DFT results

crystal  symmetry  case  functional  remark  result
Zn₂SnO₄ (P₄₁₂₂) doped to 3.1×10²¹ cm⁻³ with Zr on the Sn sublattice (25% of sites)  -  periodic array of neutral dopants, at the undoped r2SCAN lattice, no spin-orbit coupling  TASK on r2SCAN geometries  the same calculation in HSE06 missed its lab check  theoretical ΔE_g on doping (host-like band edges) 0.360 eV
cubic calcium fluoride  -  gallium on the calcium site (Ga_Ca)  r2SCAN  -  Q_Bader(Ga), q = -3 -0.45 e
β-silicon nitride  -  iridium at an interstitial site (Irᵢ), charge 0, spin 1/2, about C1 symmetry, nucleus: Si with 4 N at 1.74 to 1.82 Å and 1 Ir at 2.34 Å, 2.34 Å from the atom with the most spin  DD-PBE0 on HSE06 geometries  -  spin-up minus spin-down electron count in the atom's Voronoi cell -0.004 electrons
uncoated RuAl(110) substrate  -  ordered monolayer of the carboxylic acid C8H8O2 (R-COOH → RCOO* + ½ H2, R = benzyl), 3.99 molecules per nm², 2 per cell  optB88-vdW on rev-vdW-DF2 geometries  not checked against measurements; r2SCAN+rVV10's magnetism here may be an artefact; noisy by about 0.05 eV  Φ_bare 4.92 eV
gas-phase protolysis Ti(N(CH3)2)3Cp + HCOOH → Ti(N(CH3)2)3(HCOO) + CpH  -  -  ωB97M-V//ωB97X-D3(BJ)  -  Eckart κ(T) for the highest transition state at T = 100 °C 4.9; Eckart κ(T) for the highest transition state at T = 200 °C 2.5; Eckart κ(T) for the highest transition state at T = 300 °C 1.8; Eckart κ(T) for the highest transition state at T = 400 °C 1.5
TiAlN₂  I4₁/amd  magnesium on the aluminum site (Mg_Al), an ordered alloy  RPBE on r2SCAN geometries  not checked against measurements  Mg impurity formation energy, referenced to bulk Mg and bulk Al -0.18 eV
CH₃OH* → CH₂OH* + H* on Rh(111) with 2.5 nm⁻² of preadsorbed N,N'-dimethylacetamidinate  -  1.57 nm² cell, Me-amd: N,N'-dimethylacetamidinate  r2SCAN+rVV10//rev-vdW-DF2  not checked against measurements; the slab's lower magnetic state isn't used  energy of reaction with all species adsorbed separately -0.21 eV
MoSi₂ (molybdenum disilicide)  I4/mmm  (001) cleavage through a layer of substitutional Al on Si sites, C11b structure, 2.44 Al per nm² or 1 per 4 primitive cells of the plane, neutral cell, cut between atomic planes 1.33 Å apart, with Si outermost on both sides  RPBE on rescaled r2SCAN geometries  not checked against measurements  rigid ΔW_sep per Al atom (doped minus pure crystal) -0.10 eV; peak cohesive stress in unrelaxed cleavage, approximated by the stress at r2SCAN's peak-stress opening 30.5 GPa; peak traction change Δσ_max/σ_max,0 relative to the pure crystal (estimated at the r²SCAN peak opening) -5.1 %